First-principles data

chromium niobate (CrNbO4) [P2/c, no. 13], (110) surface by r2SCAN+U → surface energy 1.5 J/m²
orthorhombic beryllium silicon nitride, (320) surface by r2SCAN (remark: may be polar) → surface energy 2.8 J/m²
HoScZn [Pnma, no. 62], (101) surface by PBEsol → surface energy 1.3 J/m²
kyawthuite (bismuth antimonate), (100) surface, another cut by r2SCAN (remark: may be polar) → surface energy 1.7 J/m²